Simulation summary

## Cu2CdGeS2Te2 (No. 5), Bi_Cd, 1 in 4
LDA results
calculated E_gap (HOMO-LUMO): 0.000 eV

## KBa3Nb4O12 (No. 123), neutral V_Ba (site 3 of 3), 40-atom cell
SG4 results
N(E) within ~0.4 eV of EF: 0.189 states/eV per atom

## MnGeTe3 (R-3), sheet, 1 layer
rVV10 results
magnetization M: 0.67 μ_B/atom

## MgHfPt2Sb2 (Fdd2), neutral Mg-on-Pt antisite, 24-atom cell, from the pure elements
rev-vdW-DF2 results
remark: doubtful: it includes the strain energy of another functional's geometry
formation energy: 4.15 eV

## PdTeI (No. 131)
PBEsol+DMFT results
maximum long-time d-shell magnetic moment in the paramagnetic phase: 0.018 μB
instantaneous d-shell moment (maximum over sites): 0.763 μB

## ScZr4Se8 (No. 166), neutral V_Se (3-fold site), 26-atom cell
HSEsol results
N(E) within ~0.4 eV of EF: 0.411 states/eV per atom

## PtAg8 (I4/mmm)
HISS results
calculated VBM–CBM gap: 0.00 eV

## manganese selenide (MnSe) (No. 119), Cu_Mn, 1 in 16
HSE06 results
calculated largest Eg near the Fermi energy: 2.177 eV
calculated E_gap (HOMO-LUMO): 0.666 eV
net spin magnetic moment per cell: 4 μB
maximum spin magnetic moment on a single atom: 4.492 μB
experiment: undoped MnSe (NaCl type, Fm-3m): band gap = 2.5 eV

## Pb7S5SeTe (No. 44), neutral V_Pb (site 2 of 7), 28-atom cell, from the pure elements
SOGGA results
remark: doubtful: it includes the strain energy of another functional's geometry
formation energy: 2.23 eV

## KLaHfZrO6 (No. 8)
r2SCAN results
remark: doubtful: the cell and its end members may not have kept one structure
energy of mixing ΔE_mix (reference states: KLaZr2O6 and KLaHf2O6, both in space group C2/m): 0.295 meV atom⁻¹

## ferroelectric lithium tantalate, Sb_Ta, 1 in 14
HSE06 results
calculated largest Eg near the Fermi energy: 5.454 eV
calculated E_gap (HOMO-LUMO): 5.454 eV
experiment: undoped LiTaO3 (R3c): band gap = 4.8 eV

## chalcopyrite copper indium telluride, Zn_Cu, 1 in 8
PET-MAD-S 1.6+D3(BJ) (machine-learned potential) results
substitutional energy: -0.42 eV